[HSE] C14 Laves phase ScTc2 (P63/mmc): average DOS within approximately ±0.4 eV of the Fermi level = 0.670 states/eV per atom
[MS0] Y₈Sb₃Te₄S (R3̄m), Sn at the Sb position (SnSb), 1/6 substitution: average DOS within approximately ±0.4 eV of the Fermi level = 0.398 states/eV per atom